DFT results

## As DB (AsGaIn back-bonded) near Al2O3/In0.5Ga0.5As(001) with As termination, 1.4 Å into the In0.5Ga0.5As from interface 2, the lower As-terminated (001) face of In0.5Ga0.5As against Al2O3, total charge 0, reaction: As-H + H2O → As-OH + H2
HISS results
remark: one path at one site in one model; an end point may not be fully relaxed; may include a change elsewhere in the stack; the path dips below its start; not checked against measurements
IS energy vs. isolated neutral passivated site + H2O(g): -0.59 eV

## interface between SiO2 and Si(001), Si dangling bond (backed by three Si, a centre of the Pb family) near the interface, 0.9 Å into the Si from interface 1, total charge 0, reaction: Si-Cl + H2O → Si-OH + HCl
r2SCAN meta-GGA results
remark: one path at one site in one model; not checked against measurements
IS energy vs. isolated neutral passivated site + H2O(g): -0.17 eV
relative energy of the transition structure (zero: neutral passivated defect alone + gaseous H2O): 1.37 eV